DFT results

When a neutral Ta vacancy defect (site 2 of 3) in hexagonal C2MoTa (P-6) (36-atom cell, from the pure elements) is calculated with HSE (remark: doubtful: it includes the strain energy of another functional's geometry), the ΔE_f is 8.19 eV.